orthorhombic indium vanadate, In on the vanadium site, defect formation energy minimized over growth conditions
functional: r2SCAN with HSE06 band edges
ΔEf(q = +4) with the Fermi energy at the VBM: -0.39 eV

open-framework silicon (Si24), Li at an interstitial site, defect formation energy minimized over growth conditions
functional: r2SCAN with HSE06 band edges
ΔEf(q = +1) with the Fermi energy at the VBM: -0.45 eV
ΔEf(q = 0) with the Fermi energy at the VBM: 0.56 eV

Ta2Ca4O9 in No. 14, W dopant on a Ta site, Wyckoff 4e, fractional coordinates (0.33, 0.51, 0.16), defect formation energy minimized over allowed chemical potentials
functional: r2SCAN with HSE06 band edges
remark: further charges may be stable
ΔEf(q = +1) with the Fermi energy at the VBM: -3.46 eV
ΔEf(q = 0) with the Fermi energy at the VBM: 0.78 eV
ΔEf(q = -1) with the Fermi energy at the VBM: 5.51 eV
ΔEf(q = -2) with the Fermi energy at the VBM: 10.59 eV
ΔEf(q = -3) with the Fermi energy at the VBM: 16.96 eV

aluminum antimonide (AlSb) in No. 216, Mn dopant on an Al site, defect formation energy minimized over growth conditions
functional: r2SCAN+rVV10 with HSE06 band edges
ΔEf(q = 0) with the Fermi energy at the VBM: 1.22 eV

hexagonal antiperovskite Ba3SbN in No. 194, interstitial N, defect formation energy minimized over growth conditions
functional: r2SCAN+rVV10 with HSE06 band edges
ΔEf(q = +3) with the Fermi energy at the VBM: 0.60 eV
ΔEf(q = +2) with the Fermi energy at the VBM: 0.39 eV
ΔEf(q = +1) with the Fermi energy at the VBM: 0.65 eV
ΔEf(q = 0) with the Fermi energy at the VBM: 1.21 eV
ΔEf(q = -1) with the Fermi energy at the VBM: 2.03 eV

TiSn3O8 in Immm, Al on Sn's site, site 2b at 0 0.5 0.5, in the growth that favours it most
functional: r2SCAN with HSE06 band edges
ΔEf(q = 0) with the Fermi energy at the VBM: 2.01 eV

C2H9BKN in P21/c, Si on N's site, in equilibrium with the phases into which the crystal would decompose
functional: r2SCAN+rVV10 with HSE06 band edges
ΔEf(q = +1) with the Fermi energy at the VBM: 0.02 eV

ZnInGaO4 in R3m, W on In's site, in the growth that favours it most
functional: r2SCAN with HSE06 band edges
remark: further charges may be stable
ΔEf(q = +3) with the Fermi energy at the VBM: -6.11 eV
ΔEf(q = +2) with the Fermi energy at the VBM: -4.04 eV
ΔEf(q = +1) with the Fermi energy at the VBM: -1.30 eV